First-principles data

When HoIrSi$_3$ (space group I4mm) is calculated with r2SCAN, the states at Fermi level with spin-orbit coupling is 0.23 per eV per atom. We ran r2SCAN on La$_6$RhSn$_2$ (space group P-62m) and found that its states at Fermi level with spin-orbit coupling is 0.97 per eV per atom. When HfRh$_2$Au (space group P4/mmm) is calculated with r2SCAN, the states at Fermi level with spin-orbit coupling is 0.71 per eV per atom. When Nb$_{14}$WGa (space group P4/mmm) is calculated with r2SCAN, the states at Fermi level with spin-orbit coupling is 1.14 per eV per atom.